DFT results

Compound; Space group; System; Method; Bulk modulus [GPa]
TiNb2Mn4Al; P4/mmm; -; DFT (r2SCAN); 97
CrTeI; I4_1md; -; r2SCAN+rVV10; 32
Sr2PtH2I2; P-3m1; -; r2SCAN+rVV10; 20
Ti4Mo2Mn7; R-3m; -; DFT (r2SCAN); 105
PdVSe4; R-3m; -; DFT (r2SCAN); 25
CaCuMn2Tc4O12; Immm; -; r2SCAN+U; 215
Sr2CaPbO; P4/mmm; -; r2SCAN+rVV10; 52
CuFe(BO3)2; R-3; -; r2SCAN+U; 186
Co2Ti3N3; I4/mmm; -; DFT (r2SCAN); 258
TlCd5O(OH)6F5; Pm; -; r2SCAN+rVV10; 94
MnBe4Al; F-43m; -; DFT (r2SCAN); 122
K7Ti7SbTe13; P1; -; DFT (r2SCAN); 33
La2Co3; Cmce; -; DFT (r2SCAN); 64
CsMgFeH7; C2; -; DFT (r2SCAN); 32
CuGa2; Fm-3m; -; DFT (r2SCAN); 92
Ca2Os2O7; P3_121; -; DFT (r2SCAN); 155
MnFe3Al8; P4_2/mnm; treated as non-magnetic; DFT (r2SCAN); 161
Zr2VFe3; P6_3/mmc; -; DFT (PBEsol); 178
Li2Y2Ge2Mo9O24; R3m; -; r2SCAN+rVV10; 90
RbCdAs; Pnma; -; r2SCAN+rVV10; 39
palladium phosphide sulfide; Pbcn; -; r2SCAN+rVV10; 71
CuTiTaO5; P2_1; -; DFT (r2SCAN); 66
Ba8Ta9O27; P4/mmm; -; DFT (r2SCAN); 199
Mn2Pd3S6; P-3m1; -; DFT (r2SCAN); 51